First-principles data

Task: estimate the DFT-r2SCAN result for the BeHfSi(11-20) surface [P63/mmc] (3.7 Å film).
Answer: surface energy 2.34 J/m2

Task: estimate the DFT-PBEsol result for the (11-20) surface of IrCo2Ni [P-6m2] (7.8 Å film).
Answer: magnetic moment 1.17 μB/atom

Task: estimate the DFT-PBEsol result for Rb2KTaNb2O9 [P3m1].
Answer: static dielectric constant 43.8

Task: estimate the GAM result for the Pd2Ag7(10-10) surface [P-31m] (12.8 Å film) (remark: doubtful).
Answer: density of states within about 0.2 eV of the Fermi level 0.368 states/eV per atom

Q: What does DFT-r2SCAN give for the YScIrNi(1 1 0) surface [F-43m] (6.9 Å film) (remark: doubtful)?
A: The density of states within about 0.2 eV of the Fermi level is 0.746 states/eV per atom.

Task: estimate the WC result for the (010) surface of GaAlBAs3 [Cm] (9.4 Å film).
Answer: ionization potential 4.99 eV

Q: What does DFT-PBEsol give for BaPdAg2In4 [R-3m]?
A: The volume is 23.8 Å³/atom.

Q: What does HISS+SOC give for the Hf2PtGa2(1 0 0) surface [C2/m] (9.0 Å film)?
A: The work function is 4.29 eV.

Task: estimate the r²SCAN-L result for Ga4Al2P4SbAs [Cmmm] (remark: doubtful: the cell and its end members may not have kept one structure).
Answer: energy of mixing from Ga2AlP2As and Ga2AlP2Sb in the I4/mmm structure 9.656 meV/atom

In experiments on U3O8 (Amm2), the formation enthalpy is -854.4 kcal/mol (298 K, combustion calorimetry).
Task: estimate the DFT-HSE06 result for U3O8 [P-31m] (remark: doubtful: it includes the strain energy of another functional's geometry).
Answer: formation energy -3.11 eV/atom

Task: estimate the r²SCAN+rVV10 result for HfTaSn2S8 [C2/m].
Answer: density of states within about 0.4 eV of the Fermi level 0.219 states/eV per atom

Task: estimate the SevenNet-l3i5 (machine-learned potential) result for substitutional Hg on the In site (site 2 of 2) in Mg12PtIn3 [P4/mmm] (1 in 6).
Answer: substitution energy -0.19 eV

Task: estimate the DFT-PBEsol result for the (110) surface of Hf2ZrCo3 [P4/mmm] (4.4 Å film).
Answer: density of states within about 0.2 eV of the Fermi level 0.774 states/eV per atom and largest spin moment on one atom 0.000 μB

Task: estimate the BEEF-vdW result for the Cu2BSe3(1 0 0) surface [Cmc21] (16.4 Å film) (remark: doubtful: it includes the strain energy of another functional's geometry).
Answer: surface energy 0.30 J/m2

Q: What does MEAM (force field) give for the (11-20) surface of FeCoNi3 [R3m] (6.1 Å film)?
A: The surface energy is 2.08 J/m2.

Q: What does DFT-PBEsol give for Ge substituting for Zn (site 1 of 8) in ZnS [P3m1] (1 in 24)?
A: The substitution energy is 2.25 eV.